DFT results

Formula & System & Theory & Remark & Result \\
\hline
CHF3 adsorbed on bare α-quartz SiO2(0001), closed by siloxane bridges & coverage 0.70 per nm², intact & r2SCAN+rVV10 & not checked against measurements & adsorption energy (negative if bound) -0.26 eV \\
Si(nPr)Cl3 adsorbed on TiN(111), with a full layer of O in the places of the next N & coverage 1.08 per nm², intact & vdW-DF2 & not checked against measurements; an idealized termination & adsorption energy (negative if bound) -0.56 eV \\
BMe3 adsorbed on Si(100)-(2×1), with one H on each dimer atom & coverage 0.85 per nm², intact & ωB97M-V//r2SCAN+rVV10 & not checked against measurements & adsorption energy (negative if bound) -0.35 eV \\
BH2OC(CH3)(CHC(CH3)(O)) adsorbed on Ir(111) & - & rev-vdW-DF2 & this method missed its lab check; some starts fell apart, so it may be short-lived & adsorption energy E_ads (negative = bound) -2.07 eV; formation energy w.r.t. BH₃(g) + H₂O(g) + CH₄(g) + H₂(g) 1.49 eV \\